Calculations on a (11-20)-oriented AlTa2C surface in No. 160 (9.2-Å-thick slab) with PBEsol yield an electronic DOS in a window of about ±0.2 eV centered on the Fermi energy of 0.513 states/eV per atom.
With PBEsol, we obtain for SrPdAgSi2 in I-4m2 a lowest q = 0 optical phonon frequency ν_opt (minus sign if imaginary) of 89.53 1/cm.
With LDA, we obtain for Si substituting for Ge in La4Ge2As in I-42d (1 in 8) an electronic DOS in a window of about ±0.4 eV centered on the Fermi energy of 0.692 states/eV per atom.
Calculations on a (010)-oriented SnPb4STe4 surface in No. 8 (9.1-Å-thick slab) with HSE06 (remark: doubtful: it includes the strain energy of another functional's geometry) yield a surface energy γ of 0.2 J/m².
Calculations on the (100) surface of Pt2Cu in Cmcm (5.6 Å film) with PBEsol yield an electronic DOS in a window of about ±0.2 eV centered on the Fermi energy of 1.407 states/eV per atom.
Calculations on a neutral cobalt vacancy (V_Co) (next to 6 Co and 8 Ga) in Ga5Co4Rh in No. 123 (40-atom simulation cell, with respect to the elemental phases) with r2SCAN yield a formation energy of 0.2 eV.
Calculations on a substitutional strontium impurity at the barium site (Sr_Ba) in CuBa in No. 166 (sublattice concentration 1/14) with r2SCAN+SOC yield an electronic DOS in a window of about ±0.4 eV centered on the Fermi energy of 0.755 states/eV per atom.
Calculations on the (010) surface of CaSn2Se3 in C2/m (6.3 Å film) with HSE06 (remark: doubtful) yield a work function of 4.7 eV.
With TM, we obtain for BiAlCdTe in No. 8 a cell volume per atom of 33 Å3/atom.
With r2SCAN, we obtain for a substitutional titanium impurity at the tantalum site (Ti_Ta) (10-fold site) in Ta2Si in No. 62 (sublattice concentration 1/16) a ΔE_sub of -0.4 eV.
Calculations on a substitutional vanadium impurity at the titanium site (site 2 of 2) in RuTi2HfO8 in No. 47 (sublattice concentration 1/6) with r2SCAN (remark: not the ground state) yield an electronic DOS in a window of about ±0.4 eV centered on the Fermi energy of 0.143 states/eV per atom, a spin polarization P close to the Fermi level of -59.17 %, a total spin moment per cell of 7 μ_B and a largest local magnetic moment (spin contribution) of 1.255 μ_B.
Calculations on a substitutional silver impurity at the copper site (Ag_Cu) (site 1 of 4) in Sn2Cu9Sb in No. 12 (sublattice concentration 1/36) with PBEsol yield a ΔE_sub of 0.2 eV.
With HSE06, we obtain for Sb substituting for Ca in CaLu2O4 in Cmcm (1 in 4) a theoretical width of the largest electronic gap close to E_F of 2.326 eV, a theoretical energy gap between occupied and unoccupied states of 1.659 eV, a total spin moment per cell of 1 μ_B and a largest local magnetic moment (spin contribution) of 0.178 μ_B.
Calculations on a substitutional nitrogen impurity at the oxygen site (N_O) in AlZn2AgO4 in No. 121 (sublattice concentration 1/20) with DD-RSH-CAM yield a theoretical width of the largest electronic gap close to E_F of 3.397 eV, a theoretical energy gap between occupied and unoccupied states of 3.397 eV, a total spin moment per cell of 1 μ_B and a largest local magnetic moment (spin contribution) of 0.535 μ_B.
Calculations on a (100)-oriented Ni2PdCo surface in No. 119 (3.6-Å-thick slab) with HSE06 (remark: doubtful: the cells may be in different spin or electronic states, so their differences needn't come from the stated change) yield a net magnetization of 1.1 μB/atom.
Calculations on RhSn4 in P4/nbm with HSE06 yield an electronic DOS in a window of about ±0.2 eV centered on the Fermi energy of 0.287 states/eV per atom.